First-principles data

Calculations on BaAg₂MnTe₄ (I222) with PBEsol+DMFT yield a max. long-lived d moment (PM state) of 4.317 μB and a max. d-shell μ_inst of 4.410 μB.